First-principles data

InNaAg$_2$I$_4$ in P2/m, #10 was studied in r²SCAN (remark: without LO-TO splitting), where its highest zone-center phonon equals 120 cm-1. Within r²SCAN, Ge$_3$Pb$_6$C in R3m, #160 (remark: without LO-TO splitting) is found to have a highest zone-center phonon of 457 cm-1. Zn$_4$YMg$_3$ in P4/mmm, #123 was studied in PET-OMAD-S (machine-learned potential) (remark: without LO-TO splitting), where its highest zone-center phonon equals 252 cm-1. Pd$_2$Ti$_2$GeSi in R3m, #160 (+2.4% biaxial strain in the (0001) plane) was studied in r²SCAN (remark: without LO-TO splitting), where its highest zone-center phonon equals 317 cm-1. Within HISS, sodium ozonide (NaO$_3$) in P2$_1$, #4 (at 20 GPa) (remark: without LO-TO splitting) is found to have a highest zone-center phonon of 1238 cm-1. Hg$_2$Mg$_2$Se$_3$Te in P3m1, #156 was studied in r²SCAN (remark: without LO-TO splitting), where its highest zone-center phonon equals 308 cm-1. Within GGA-PBEsol, BiInTe$_2$ in R3m, #160 (remark: without LO-TO splitting) is found to have a highest zone-center phonon of 117 cm-1. AlTaSi in Fdd2, #43 was studied in PET-OMAD-S (machine-learned potential) (remark: without LO-TO splitting), where its highest zone-center phonon equals 400 cm-1. Within PET-OMat-S (machine-learned potential), Mo$_2$WNbSi$_8$ in P4/mmm, #123 (remark: without LO-TO splitting) is found to have a highest zone-center phonon of 423 cm-1. Within GGA-PBEsol, SrBe2PAs in I4mm (remark: without LO-TO splitting) is found to have a highest zone-center phonon of 550 cm-1. Within GGA-PBEsol, Pb5S4Te in R-3m (+2% biaxial strain in the (11-20) plane, other dimensions held) (remark: without LO-TO splitting) is found to have a highest zone-center phonon of 217 cm-1. Within r²SCAN, NaRhF6 in #148 (remark: without LO-TO splitting) is found to have a highest zone-center phonon of 650 cm-1. MoW$_4$ in Fmmm, #69 (+2.4% uniaxial strain along [010], other dimensions held) was studied in PET-OMAD-S (machine-learned potential) (remark: without LO-TO splitting), where its highest zone-center phonon equals 221 cm-1. MgSiPAs in I212121 was studied in GGA-PBEsol (remark: without LO-TO splitting), where its highest zone-center phonon equals 464 cm-1. Within r²SCAN, CdSnSeO6 in P312 (remark: without LO-TO splitting) is found to have a highest zone-center phonon of 676 cm-1. Within r²SCAN, Ni$_2$BaP$_2$ in I4/mmm, #139 (+1.2% biaxial strain in the (001) plane) (remark: without LO-TO splitting) is found to have a highest zone-center phonon of 330 cm-1. Within LDA, HgZn$_2$Se$_2$Te in Cm, #8 (remark: without LO-TO splitting) is found to have a highest zone-center phonon of 218 cm-1. BaCrF6 in R-3m (at 12 GPa) was studied in r²SCAN (remark: without LO-TO splitting), where its highest zone-center phonon equals 679 cm-1. yttrium pentaphosphide (YP$_5$) in P2$_1$/m, #11 was studied in MACE-MPA-0 (machine-learned potential) (remark: without LO-TO splitting), where its highest zone-center phonon equals 368 cm-1. ZrTeS4 in C2/m was studied in rev-vdW-DF2 (remark: without LO-TO splitting), where its highest zone-center phonon equals 310 cm-1. Within r²SCAN, In$_2$AlMg in I$\bar{4}$m2, #119 (remark: without LO-TO splitting) is found to have a highest zone-center phonon of 196 cm-1. Within PET-OMat-S (machine-learned potential), Ca$_3$Na$_3$P$_2$Sb in P$\bar{6}$2m, #189 (remark: without LO-TO splitting) is found to have a highest zone-center phonon of 239 cm-1. A15 V3Sb in Pm-3n was studied in HSE12s (remark: without LO-TO splitting), where its highest zone-center phonon equals 292 cm-1. In$_3$Ru in P4$_2$/mnm, #136 (+2.4% uniaxial strain along [110]) was studied in r²SCAN (remark: without LO-TO splitting), where its highest zone-center phonon equals 244 cm-1. Within r²SCAN, Sr3CaSe8 in P2 (remark: without LO-TO splitting) is found to have a highest zone-center phonon of 249 cm-1. Within optPBE-vdW, LaMgGe$_2$ in P4/mmm, #123 (remark: without LO-TO splitting) is found to have a highest zone-center phonon of 202 cm-1. Within SevenNet-l3i5 (machine-learned potential), ZnMgLa$_2$N in P4/mmm, #123 (at 3 GPa) (remark: without LO-TO splitting) is found to have a highest zone-center phonon of 455 cm-1. B19 IrW (-0.8% biaxial strain in the (001) plane) was studied in PET-OMat-S (machine-learned potential) (remark: without LO-TO splitting), where its highest zone-center phonon equals 178 cm-1. Within r²SCAN, Pd$_4$PtNiMg$_6$ in I4/mmm, #139 (-1.6% uniaxial strain along [001]) (remark: without LO-TO splitting) is found to have a highest zone-center phonon of 325 cm-1. Sc$_2$N in P6$_3$mc, #186 was studied in HSE (remark: without LO-TO splitting), where its highest zone-center phonon equals 464 cm-1. Within GGA-PBEsol, NiMn$_2$Cr in Fm$\bar{3}$m, #225 (+2.4% biaxial strain in the (001) plane) (remark: doubtful; without LO-TO splitting) is found to have a highest zone-center phonon of 263 cm-1. Within GGA-PBEsol, CrB-type ScSi in Cmcm (-3% uniaxial strain along [010], other dimensions held) (remark: without LO-TO splitting) is found to have a highest zone-center phonon of 418 cm-1.